First-principles data

According to EAM (force field), NiCu3Ag2 [P-3m1] (+2% strain applied along the [0001] axis) has a lowest optical phonon at the zone centre (negative if imaginary) of 38.82 cm⁻¹.

At the MACE-MPA-0+D3(BJ) (machine-learned potential) level, HfS [I41md] (biaxially strained by -2% in the (001) plane) shows an energy relative to the unstrained cell of 14.81 meV/atom and a mean in-plane stress, positive in tension of -7.138 GPa.

According to HSE06 hybrid DFT, La2Sc2Si2N [I4/mmm] has a calculated band gap of 0.00 eV.

At the DFT (PBEsol) level, MgAgInGa [Cm] shows a density of states within about 0.2 eV of the Fermi level of 0.274 states/eV per atom, a mean Fermi velocity of 9.901 10⁵ m/s, a shear modulus (Hill average) of 19.63 GPa, a Young's modulus (Hill average) of 53.01 GPa, a Drude plasma energy (mean over directions) of 6.210 eV and a resistivity times mean free path, ρλ (mean over directions) of 13.67 10⁻¹⁶ Ω m².